Simulation summary

According to ωB97M-V/SMD//B3LYP-D4, the third intermediate in the aqueous cleavage of the Si-N bond of Si(NHSiH3)(NH2)2-NH2 (a cluster model of silicon nitride) by acid hydrolysis with H3O⁺ (3 further explicit waters, etchant at 1 mol/L, associative path; at this point: adduct) has a Wiberg bond index of the Si–N bond to the leaving group of 0.39 and a Si-O WBO (newly formed bond) of 0.56.

According to r²SCAN ΔSCF, the hafnium–fluorine complex (Hf_Zr–Fᵢ) in monoclinic zirconia [P2₁/c] (charge -1, atom: F with 3 Zr at 2.18 to 2.44 Å and 6 O at 2.28 to 2.63 Å, part of the defect) (remark: such values missed their lab check, which had only other elements) has a F 1s core-level binding energy shift relative to substitutional F on the O site in charge state +1 of -1.94 eV, an initial-state contribution to the F 1s core-level shift relative to substitutional F on the O site in charge state +1 of -1.75 eV and a F 1s XPS shift due to final-state effects (referenced to fluorine substituting for oxygen in the +1 charge state) of -0.19 eV.

According to RPBE at r²SCAN's lattice, Li on Mg's site next to N on O's site in MgO [Fm-3m] (charge +3, Cs symmetry, local vibrational mode: the 2nd highest of 3, an asymmetric O-N-O stretch) (remark: its lab check passed, but had no case like this) has a harm. freq. of 835 cm⁻¹.

According to PBEsol on HSE06 geometries, Mg on Hf's site next to Sc on Hf's site in monoclinic HfO2 [P21/c] (charge 0, spin 1/2, about C1 symmetry, nucleus: O with 1 O at 1.33 Å, 1 Mg at 2.28 Å and 1 Hf at 2.31 Å, 1.33 Å from the atom with the most spin) (remark: the sign means little, as η is near 1) has a ¹⁷O quadrupolar coupling constant CQ of 13.5 MHz.

According to r²SCAN, Si3Ge (P-4m2) with B on 1.04% of the Si sites (3.8×10²⁰ cm⁻³) (ordered alloy, periodic array of neutral dopants, site beside 4 Si, at the undoped r2SCAN lattice, site symmetry -42m) (remark: not checked against measurements; another form is close in energy, and other methods may prefer it) has an average B nearest-neighbor distance of 2.095 Å, a B off-centering distance of 0.00 Å, a ⟨dNN⟩ of the replaced atom in the pure host of 2.362 Å, a mean linear eigenstrain of the cell of -0.230 %, a lattice strain Δc/c₀ at zero stress of -0.198 % and an eigenstrain perpendicular to the c axis of -0.245 %.

According to r²SCAN, an O atom (bonded to 3 In and 1 Zn at 1.90 to 2.40 Å) in amorphous oxide with a metal composition of In:Ga:Zn = 5:1:6 (quenched structure 7, no defects) (remark: such values missed their lab check; a learned potential made the glass) has an electric quadrupole coupling constant C_Q of the O-17 nucleus of 3.05 MHz and an electric-field-gradient (EFG) asymmetry η of 0.24.

According to PBE0-D3(BJ) on r²SCAN+rVV10 geometries, the reaction Se-Se + HBr → Se-Br + H-Se of one molecule with one Se-Se bond in vitreous GeSe₂ (at one 2.34 Å bond picked for a low transition state and for a low product, with the attacked Se bonded to 1 Se and 1 Ge, and the leaving Se to 1 Se and 1 Ge at an angle of 101° to the bond) (remark: barely checked against measurements; a learned potential made the glass; other bonds change too; probably about 0.2 eV too low, to judge by coupled cluster on molecules; the highest of 2 saddles) has an activation energy Ea from the lowest-energy pre-reaction state at the bond of 1.25 eV.

According to r²SCAN+rVV10 on rev-vdW-DF2 geometries, an ordered monolayer of the amine C12H27N (R-NH2 → RNH2*, R = dodecyl) on bare (100)-oriented ZrN surface (3.18 molecules per square nanometre, with 1 in the computational cell) (remark: not checked against measurements) has an energy of reaction per attached molecule starting from the unfunctionalised substrate and the gas (negative if downhill) of -2.06 eV and a surface work function prior to functionalisation of 2.28 eV.

At the harmonic transition-state theory on optB88-vdW//rev-vdW-DF2 level, the reaction CoCp(CO)2* → Co(cyclo[CCHCHCHCH])(CO)2* + H* on Co/Si-terminated CoSi2(110) (remark: the same calculation in rev-vdW-DF2 missed its lab check on barriers; it probably has a faster way to split) shows a log10(kf/s⁻¹) at 200 °C of 4.0, a log10(kf/s⁻¹) at 300 °C of 5.6, a log10(kf/s⁻¹) at 400 °C of 6.8, a log10 kb (s⁻¹ per site, unit coverages) at 300 °C of 1.8 and a log10 γ at 300 °C, γ = reaction probability per gas-surface collision of 0.0.

According to LAK on r²SCAN geometries, an In atom (bonded to 6 O; to 5 O without the defect; 3.50 Å from the defect) at an O vacancy holding two H (charge +2; as one H on metal and a hydroxyl; the missing O was bonded to 4 In; nearest metals In at 1.9 Å, In at 2.0 Å, In at 2.4 Å, In at 2.6 Å and In at 3.3 Å) in amorphous In-Zn oxide (In:Zn = 2:1) (remark: such values missed their lab check, which had only other elements; a learned potential made the glass; includes a lasting rearrangement of the glass) has a C_Q (e²qQ/h) of ¹¹⁵In of -135 MHz.

According to r²SCAN+rVV10, a supported Co_6 cluster on NH₂- and NH-covered β-Si₃N₄(10-10) (4.5 and 4.5 per nm², respectively) (most stable structure located, not reacted with the substrate) (remark: this method missed its lab check; may include a change of the surface itself; an atom lies within the surface) has an energy gain per atom on clustering of isolated adatoms (positive if clustering is favorable) of 1.53 eV.

According to harmonic transition-state theory on optB88-vdW//rev-vdW-DF2, the step in which adsorbed HfNBr₃ and adsorbed H react to give adsorbed HfNBr₂ and adsorbed HBr on Hf/N-terminated HfN(100) (remark: the same calculation in rev-vdW-DF2 missed its lab check on barriers; freeing the products takes more than this barrier; a much lower path may exist; the path's real top is probably higher; only an estimate, as no saddle converged; a reactant or product has no intact minimum) has a log10 of the forward rate coefficient in s⁻¹ per surface site at 200 °C, for unit coverages of the reactants of -17.2, a log10 of the forward rate coefficient in s⁻¹ per surface site at 300 °C, for unit coverages of the reactants of -11.9 and a log10 of the forward rate coefficient in s⁻¹ per surface site at 400 °C, for unit coverages of the reactants of -8.2.

At the r²SCAN level, V_Ga near the interface of HfO₂ with the (0001) face of GaN (depth 1.6 Å in GaN, interface 2 = N-polar (000-1) GaN meeting HfO₂, 4 N nearest neighbours) (remark: one site in one model; shallow levels aren't counted; the defect moves or rebonds away from this site; includes a wider rearrangement of the stack) shows a lowest-energy charge state with the Fermi level at the GaN valence band edge of 4 e and a stable charge state at the CBM of GaN of -3 e.

At the HSE level, a calcium-on-aluminum substitution (Ca_Al) in wurtzite aluminum nitride (charge +1, spin 1, about Cs symmetry, nucleus: N with 4 Al at 1.86 to 1.91 Å, 2.8 Å from the atom with the most spin, mean of 2 alike) shows a ¹⁴N isotropic hyperfine coupling constant of 2.14 MHz, a dipolar hyperfine coupling T of ¹⁴N (A∥ = A_iso + 2T) of 1.72 MHz, an e²Qq/h (¹⁴N) of -0.11 MHz, an EFG asymmetry (Vxx − Vyy)/Vzz of 0.81, a Voronoi spin population of the atom of 0.059 electrons and an integrated s spin density inside the atomic PAW sphere of 0.002 electrons.

According to r²SCAN, bulk diffusion of silver in bcc molybdenum (remark: this method missed its lab check) has a diffusion activation energy Q, including any defect formation of 3.96 eV.

At the r²SCAN level, an O atom (bonded to 2 In and 2 Ga at 1.95 to 2.39 Å) in a-InGaO (In:Ga = 1:2) (quenched structure 3, no defects) (remark: such values missed their lab check; a learned potential made the glass) shows an electric quadrupole coupling constant C_Q of the O-17 nucleus of -2.48 MHz and an electric-field-gradient (EFG) asymmetry η of 0.65.

At the HSE level, the sodium–fluorine complex (Na_Ca–Fᵢ) in fluorite calcium fluoride (charge-state-specific ground-state geometry) (remark: not checked against measurements) shows a minimum principal component of the elastic dipole tensor for q = 0 (positive = expansive) of 6.2 eV, a middle principal value of the elastic dipole tensor Pij at q = 0 (positive = expands the crystal) of 6.9 eV and a highest principal component of the elastic dipole tensor, P_max (charge state 0, positive for expansion of the host) of 7.7 eV.

At the HSE06 on r²SCAN geometries level, a Zn atom (bonded to 4 O at 1.94 to 2.03 Å) (the higher in coupling of 2 such) in amorphous Ga-Zn oxide (Ga:Zn = 1:2) (defect-free, quenched sample 5) (remark: such values missed their lab check; a learned potential made the glass) shows a ⁶⁷Zn quadrupole coupling constant (C_Q) of 21.1 MHz.

According to r²SCAN on r²SCAN+rVV10 geometries, a vacuum-separated Hf₀.₅Zr₀.₅O₂ (101) slab containing 6 cation planes and constructed from the tetragonal structure (space group P42/nmc) (3.6 × 3.6 × 5.2 Å indexing cell, Hf,Zr alternating planes, bare, 1 Ca_Hf with 1 V_O per 45 Å² cell, dopants in the sub-surface cation layer) (remark: not checked against measurements; the doped film is only metastable) has an E_sol per Ca (rocksalt CaO → monoclinic HfO₂) of -1.003 eV per Ca and a dopant-induced shift in the vacuum-level step ΔE_vac (dopant side minus far side) of -0.91 eV.

According to LAK on r²SCAN geometries, an O atom (bonded to 4 In; 2.70 Å from the defect) at interstitial H (charge +1; as a hydroxyl; nearest metals Ga at 2.3 Å, In at 2.7 Å, In at 2.7 Å, In at 2.9 Å and In at 2.9 Å) in amorphous oxide with a metal composition of In:Ga:Zn = 3:1:2 (remark: such values missed their lab check; a learned potential made the glass; includes a lasting rearrangement of the glass) has an electric quadrupole coupling constant C_Q of the O-17 nucleus of 4.21 MHz.

At the HSE06 on r²SCAN geometries level, a Ga atom (bonded to 4 O at 1.83 to 1.89 Å) (the higher in coupling of 2 such) in amorphous In-Ga-Zn oxide (In:Ga:Zn = 3:2:1) (defect-free, quenched sample 7) (remark: such values missed their lab check; a learned potential made the glass) shows a C_Q(⁷¹Ga) of 16.7 MHz.

According to ωB97M-V/SMD//B3LYP-D4, the first transition state in the aqueous cleavage of the Si-N bond of Si(NH2)(OH)2-NH2 (a cluster model of silicon nitride) by F⁻ with NH4⁺ (3 further explicit waters, etchant at 1 mol/L, its parts already together, associative path; at this point: Si-F forms) has a Wiberg bond index of the Si–N bond to the leaving group of 0.76, an IAO atomic charge at the Si centre of 1.83 e, a leaving-nitrogen IAO charge of -1.01 e and a WBI of the forming Si–F bond of 0.18.

At the r²SCAN + one-dimensional multiphonon theory with HSE06 coupling level, the zirconium–vacancy complex (Zr_Ga–v_O) in β-gallium oxide [C2/m] (mean bond lengths 2.00 Å to the 6 O neighbours of the Ga site and 1.87 Å to the 3 Ga neighbours of the O site, net magnetization 1 μB at charge +2 and 0 μB at charge +1, metastable configuration of charge +2) (remark: one charge is never the lowest (negative U); the pair isn't bound at some charges; other routes probably dominate; such values missed their lab check badly, and real capture can be far faster) shows an electron-capture cross section of the +2 charge state at room temperature, direct multiphonon process of 1.1e-14 cm².

At the HISS level, an aluminum-on-boron substitution (Al_B) in h-boron nitride [P6₃/mmc] (overall spin moment 1 μB when the defect charge is -1, 0 μB when it is -2) (remark: one charge is never the lowest (negative U); this method missed its lab check) shows a transition level ε(2−/1−) measured from the VBM of 5.76 eV and a transition level ε(2−/1−) measured down from the CBM of 0.50 eV.